We ran PET-OMAD-S (machine-learned potential) on CuAgZnBr₄ in P1 (P1 order with 67% unlike pairs) and found that its v_t (polycrystal) is 1.152 km/s and its Debye temperature from elastic constants is 129.5 K. We ran HSE06 on MgPt₂Ga in Fm3̄m (remark: doubtful: the cell is unstable against strain in DFT) and found that its elastic stiffness constant C11 is 95.57 GPa, its elastic stiffness constant C12 is 194.4 GPa and its elastic stiffness constant C44 is 74.14 GPa. When Hf2V3Os in R-3m is calculated with MACE-MPA-0 (machine-learned potential), the V/N is 16.3 Å3/atom. We ran r2SCAN+D3(BJ) on Si₂HCl₅ in P2₁/c (+3.6% uniaxial strain along [001]) and found that its directional harmonic mean hole mass ⟨1/m_h*⟩⁻¹ is 2.890 m_0. We ran GGA-PBEsol on Au₅In₂Sn₂ in P3̄m1 (remark: doubtful) and found that its lattice parameter c is 11.98 Å. We ran r²SCAN on Y₂NiPdSn in Imm2 and found that its V/N is 20.9 Å3/atom. We ran r²SCAN on MnFePtNi5 in Amm2 (+3% uniaxial strain along [100], other dimensions held) and found that its average DOS within approximately ±0.2 eV of the Fermi level is 0.458 states/eV per atom, its spin polarization P close to the Fermi level is -37.91 % and its max. atomic spin moment m_s is 3.732 μB. We ran r²SCAN on ordered TlBr₀.₈I₀.₂ in C2/m (+1.5% biaxial strain in the (001) plane) and found that its V/N is 38.8 Å3/atom. When ordered Sr₀.₅Ca₀.₅AuGa in P3̄m1 (-3% uniaxial strain along [0001]) is calculated with GGA-PBEsol, the energy relative to the unstrained structure is 3.011 meV atom⁻¹ and the tension-positive uniaxial stress is -1.599 GPa. We ran GGA-PBEsol on BaAl₂ZrO₆ in P2₁/c (-2.4% biaxial strain in the (001) plane) and found that its directional harmonic mean hole mass ⟨1/m_h*⟩⁻¹ is 1.380 m_0, its energy relative to the unstrained structure is 9.155 meV atom⁻¹ and its mean in-plane stress σ_∥ (positive = tensile) is -4.381 GPa. When ordered Mg₀.₂₅Cd₀.₇₅S₀.₇₅Se₀.₂₅ in Fmmm is calculated with SCAN+rVV10 (remark: doubtful: it includes the strain energy of another functional's geometry), the formation energy is -0.91 eV atom⁻¹. When TiSn₂S₄Se₂ in C2/m is calculated with r2SCAN+rVV10, the V/N is 23.1 Å3/atom. When GaAl5SbAs5 in Pmm2 (+4.5% shear strain between [100] and [010]) is calculated with r²SCAN, the directional harmonic mean hole mass ⟨1/m_h*⟩⁻¹ is 0.264 m_0, the energy relative to the unstrained structure is 4.543 meV atom⁻¹ and the shear stress component is 1.358 GPa. When Sn₃SeTe₂ in I4/mmm (+1.5% uniaxial strain along [001], other dimensions held) is calculated with WC, the energy relative to the unstrained structure is 2.876 meV atom⁻¹ and the tension-positive uniaxial stress is 1.956 GPa. When rutile VO2 in P42/mnm is calculated with optB86b-vdW, the average DOS within approximately ±0.2 eV of the Fermi level is 0.520 states/eV per atom, the spin polarization P close to the Fermi level is 91.28 % and the max. atomic spin moment m_s is 1.023 μB. When ordered GaSe₀.₅S₀.₅ in P3̄m1 is calculated with r2SCAN+D3(BJ), the calculated band gap is 1.73 eV.